formula	case	theory	remark	result
GaEt3 adsorbed on fluorinated bixbyite In2O3(111), with 3.4 bridging F per nm²	coverage 0.56 per nm², intact	ωB97M-V//r2SCAN+rVV10	not checked against measurements; at best metastable, as a reacted form is lower in r2SCAN+rVV10	adsorption energy, defined as E(adsorbate/surface) − E(surface) − E(free adsorbate) -1.40 eV
pre-reaction complex of the gas-phase oxidative addition RhCl3 + H2S → RhH(SH)Cl3	singlet state	r2SCAN-D4//ωB97X-D3(BJ)	not checked against measurements; a ground state's spin is unsure	enthalpy relative to the separated reactants at 298 K -110.0 kJ/mol
near-interface carbon interstitial in Al2O3/4H-SiC(0001)	interface 2, 4H-SiC(000-1) (C face) against a-Al2O3, site 0.5 Å into the Al2O3, nearest neighbours 1 C + 3 Si for charge +2 and 2 Al + 1 C + 1 Si for charge -4	HISS	one site in one model; includes a wider rearrangement of the stack; involves a charge that breaks a bond of the interface's own; not converged with the cell's size; the same calculation in HSE06 missed its lab check	U_eff (q = -1) -0.89 eV; U_eff (q = -2) 1.80 eV
amorphous indium-gallium oxide (1:5 In:Ga)	Ga atom (bonded to 4 O; 3.12 Å from the defect) at an O vacancy with one H 4.1 Å away (charge +1; as H on metal; the missing O was bonded to 3 Ga; the metals nearest to the vacant site are Ga at 2.2 Å, Ga at 2.6 Å, Ga at 2.9 Å, Ga at 3.1 Å and Ga at 3.1 Å)	HSE06 on r2SCAN geometries	such values missed their lab check; a learned potential made the glass	nuclear quadrupole coupling constant C_Q of ⁷¹Ga -17.7 MHz